Computed values

Q: What does r2SCAN+D3(BJ) give for ordered In0.25Al0.5Ga0.25Sb0.75As0.25 [Pm]?
A: The theoretical band gap Eg is 0.00 eV.

Q: What does r2SCAN give for CrMn2Ni [Fm-3m] (remark: doubtful)?
A: The electronic density of states near the Fermi level (within about 0.2 eV) is 1.948 states/eV per atom, the mean Fermi speed is 1.534 10⁵ m/s and the spin polarisation in the vicinity of the Fermi level is -20.62 %.

Task: estimate the r2SCAN+rVV10 result for C4N5Se3 [P-1] ((001) biaxial strain, ε = +1%).
Answer: E_strain 0.442 meV/atom and mean in-plane normal stress in the tension-positive convention 0.473 GPa

Task: estimate the mBEEF result for KSe3 [C2].
Answer: V/N 37.2 Å³/atom